Computed values

[DFT (r2SCAN)] Rb4NiO4 (C2/m): formation energy from the elements = -1.20 eV atom⁻¹
[DFT-PBEsol] orthorhombic Ca2Ir2Ga (Immm, No. 71): formation energy from the elements = -0.54 eV atom⁻¹
[PET-OMat-S (machine-learned potential)] tetragonal Nb4VMn5 (P4/mmm, No. 123): formation energy from the elements = -0.15 eV atom⁻¹
[DFT (r2SCAN)] hexagonal SrPdAs (P6_3/mmc, No. 194) (remark: doubtful: it includes the strain energy of another functional's geometry): formation energy from the elements = -1.08 eV atom⁻¹
[PET-OMat-S (machine-learned potential)] rhombohedral Pb2Sn2SeTe3 (R3m, No. 160): formation energy from the elements = -0.39 eV atom⁻¹
[DFT (r2SCAN)] Cr3MoFe2 (Amm2) (remark: doubtful): formation energy from the elements = 0.21 eV atom⁻¹
[optB86b-vdW] six-layer hexagonal barium ruthenate (remark: doubtful: it includes the strain energy of another functional's geometry): formation energy from the elements = -2.06 eV atom⁻¹
[TPSS] WGeAs (C2/m) (remark: doubtful: it includes the strain energy of another functional's geometry): formation energy from the elements = -0.04 eV atom⁻¹
[hybrid DFT (HSE06)] tetragonal Sc2Ag3 (I4/mmm, No. 139) (remark: doubtful: it includes the strain energy of another functional's geometry): formation energy from the elements = -0.27 eV atom⁻¹
[SevenNet-0 (machine-learned potential)] tetragonal Ta5Nb4Pd (P4/mmm, No. 123): formation energy from the elements = -0.10 eV atom⁻¹
[r²SCAN+rVV10] monoclinic In3Al2NP4 (Cm, No. 8): formation energy from the elements = -0.46 eV atom⁻¹
[DFT (r2SCAN)] cubic IrRhZnSi (F-43m, No. 216): formation energy from the elements = -0.57 eV atom⁻¹
[PET-MAD-S 1.6 (machine-learned potential)] Sc3InGa2Al4N10 (C2): formation energy from the elements = -1.31 eV atom⁻¹
[DFT (LDA)] orthorhombic In7Sn5 (Pmm2, No. 25) (remark: doubtful: it includes the strain energy of another functional's geometry): formation energy from the elements = 0.02 eV atom⁻¹
[hybrid DFT (HSE06)] orthorhombic V11Pt (Immm, No. 71) (remark: doubtful: it includes the strain energy of another functional's geometry): formation energy from the elements = -0.22 eV atom⁻¹
[PET-OMat-S (machine-learned potential)] TiBr2I (Ama2) (remark: doubtful: it includes the strain energy of another functional's geometry): formation energy from the elements = -1.25 eV atom⁻¹